Simulation summary

| formula | space group | system | functional | result |
|---|---|---|---|---|
| KNaPo | Pnma, #62 | - | HSE06 | theoretical minimum direct energy gap 1.94 eV; theoretical band-gap energy (incl. SOC) 1.24 eV; theoretical smallest direct gap including spin–orbit coupling (SOC) 1.24 eV |
| Nb3MnRu4 | Pmmm, #47 | - | r2SCAN | mean Bader atomic volume of niobium 12.9 Å3; mean Bader atomic volume of manganese 11.2 Å3; mean Bader atomic volume of ruthenium 18.2 Å3 |
| CaCoPtGe2 | I-4m2 | - | r2SCAN | bulk modulus B0 100 GPa |
| C17H17NO3 | P2_1/m, #11 | - | r²SCAN with spin–orbit coupling | r2SCAN+SOC band gap 2.17 eV |
| ScNi9Ge2 | P4/mmm | - | r2SCAN | resistivity × MFP, worst axis 24.0 ×10⁻¹⁶ Ω m²; spin polarisation of the current 14 % |
| Ti2Pd2InGa | P-6m2, #187 | - | r2SCAN | mean Bader atomic volume of titanium 11.5 Å3; mean Bader atomic volume of palladium 20.5 Å3; mean Bader atomic volume of indium 18.1 Å3; mean Bader atomic volume of gallium 15.9 Å3 |
| Li4Hg | I4/m | - | r2SCAN | interband imaginary permittivity ε″ at 3 eV 3.9; interband imaginary permittivity ε″ at 5 eV 1.6 |
| C18H12CrF6 | P-1 | - | r²SCAN+rVV10 | stiffness matrix element C24 -3.1 GPa; stiffness matrix element C25 1.6 GPa; stiffness matrix element C26 2.3 GPa; stiffness matrix element C34 3.6 GPa; stiffness matrix element C35 0.2 GPa; stiffness matrix element C36 1.0 GPa |
| Ti2Co2Ni | Cmcm, #63 | - | r2SCAN | resistivity × MFP, worst axis 53.7 ×10⁻¹⁶ Ω m²; spin polarisation of the current -9 % |
| YNi3Ge2 | C2/m, #12 | - | r2SCAN | 4d-projected local density of states at the Fermi level per eV per yttrium atom 0.48; 3d-projected local density of states at the Fermi level per eV per nickel atom 0.54; 4s-projected local density of states at the Fermi level per eV per germanium atom 0.023; 4p-projected local density of states at the Fermi level per eV per germanium atom 0.33 |
| Th4GeAsS2 | P2/m, #10 | - | r²SCAN+rVV10 | λ_dip (reflectance) 440 nm; dip reflectance 27 % |
| CeTl2Sn | P4/mmm | 119Sn Mössbauer spectrum | r2SCAN | isomer shift at Sn nuclei (CaSnO3 or SnO2 standard) 2.35 mm/s; Mössbauer quadrupole splitting of tin -1.84 mm/s; Sn-site Vzz 22.1 ×10²¹ V/m²; (Vxx − Vyy)/Vzz at the Sn site 0.09 |